DFT results

Crystal	System	Functional	Remark	Energy relative to the average of the two neighboring charge states (positive if this form is never stable) [eV]
amorphous In-Ga-Zn-O (In:Ga:Zn = 4:2:3)	O vacancy (charge +1; the missing O was bonded to 1 In and 2 Ga; nearest metals Ga at 1.8 Å, In at 1.9 Å, Ga at 2.9 Å, In at 3.0 Å and Zn at 3.3 Å)	HSE06	not checked against measurements; a learned potential made the glass	0.75
amorphous InGaZnO$_4$ cooled from the melt at 270 K/ps	O vacancy (charge +1; the missing O was bonded to 1 In and 2 Zn; nearest metals Zn at 1.7 Å, In at 1.9 Å, Zn at 2.3 Å, In at 3.3 Å and Zn at 3.3 Å)	HSE06	not checked against measurements; a learned potential made the glass; it may ionize in a larger cell	0.35
amorphous oxide of Ga and Zn in the atomic ratio 1:1	O vacancy (charge +1; the missing O was bonded to 2 Ga and 1 Zn; nearest metals Ga at 1.6 Å, Ga at 1.8 Å, Zn at 2.5 Å, Ga at 3.0 Å and Zn at 3.3 Å)	HSE06	not checked against measurements; a learned potential made the glass	1.43
amorphous In-Ga-Zn oxide (In:Ga:Zn = 1:2:1)	O vacancy holding one H (charge 0; as H on metal; the missing O was bonded to 1 In, 1 Ga and 1 Zn; nearest metals Ga at 1.8 Å, In at 2.1 Å, Zn at 2.5 Å, Ga at 2.9 Å and Zn at 3.1 Å)	HSE06	not checked against measurements; a learned potential made the glass; it may ionize in a larger cell	0.79
amorphous Ga2O3	O vacancy holding two H (charge +1; as one H on metal and a hydroxyl; the missing O was bonded to 3 Ga; nearest metals Ga at 1.9 Å, Ga at 1.9 Å, Ga at 2.5 Å, Ga at 3.3 Å and Ga at 3.5 Å)	HSE06	not checked against measurements; a learned potential made the glass	0.72
amorphous In-Ga-Zn-O (In:Ga:Zn = 5:1:6)	O vacancy (charge +1; the missing O was bonded to 2 In and 2 Zn; nearest metals In at 1.7 Å, In at 2.1 Å, Zn at 2.4 Å, Zn at 2.7 Å and Zn at 2.9 Å)	HSE06	not checked against measurements; a learned potential made the glass; it may ionize in a larger cell	0.22
amorphous In-Ga-Zn-O (In:Ga:Zn = 2:3:1)	O vacancy (charge +1; the missing O was bonded to 2 In and 1 Ga; nearest metals In at 2.3 Å, In at 2.4 Å, Ga at 2.9 Å, In at 3.0 Å and Zn at 3.4 Å)	HSE06	not checked against measurements; a learned potential made the glass; it may ionize in a larger cell	0.10
amorphous oxide of Ga and Zn in the atomic ratio 1:5	O vacancy holding one H (charge 0; as H on metal; the missing O was bonded to 2 Ga and 1 Zn; nearest metals Ga at 1.9 Å, Ga at 2.0 Å, Ga at 2.5 Å, Zn at 2.5 Å and Zn at 3.1 Å)	HSE06	not checked against measurements; a learned potential made the glass	1.28